Calculated properties

Within ωB97M-V//PBE0-D3(BJ), the gas-phase reaction SiH3Cl + H2O → SiH2Cl(OH) + H2 (remark: not checked against measurements; the barrier from the reactants' complex may be much higher) is found to have an activation enthalpy at 298 K (one step, from separated reactants) of 127.3 kJ/mol, a Gibbs energy of activation at 298 K and 1 bar (one step, from separated reactants) of 168 kJ/mol, a Gibbs energy of activation at 500 K and 1 bar (one step, from separated reactants) of 196 kJ/mol and a Gibbs energy of activation at 700 K and 1 bar (one step, from separated reactants) of 224 kJ/mol.
Within r2SCAN meta-GGA, substitutional F at the O site in a-InGaZnO with In:Ga:Zn = 5:1:3 (mean over sites, Fermi level at the conduction band minimum, against ½F2 and ½O2) (remark: a learned potential made the glass; not checked against measurements; some sites trap no further electrons) is found to have a formation energy (charge +1) of -1.39 eV.
Within rev-vdW-DF2, CH3C(CH2)NCCHN* on the Ni-terminated δ-Ni2Si(100) surface (axes b < a < c) (remark: this method missed its lab check) is found to have a formation energy (against CH4(g), NH3(g) and H2(g)) of 5.98 eV.
The band of the torsion of OH bonded to Si (the higher in wavenumber of 2 such; one mode per cell) at the reacting site after the step O-Hf(C5H5)(NMe2)2* → O-HfH(C5H5)(NMe2)* + MeN=CH2 (earlier: HfCp(NMe2)3 binds at O-H and loses NMe2 as HNMe2) on α-cristobalite SiO2(101) slab bearing 4.9 single silanols (≡Si-OH) per square nanometer of surface (1.6 nm² cell) was studied in r2SCAN+rVV10 (remark: such values missed their lab check in r2SCAN+rVV10; the product may have lower forms; less sure, as it couples to atoms that were held), where its harmonic wavenumber equals 571 cm-1 and its harmonic wavenumber with D in place of H equals 411 cm-1.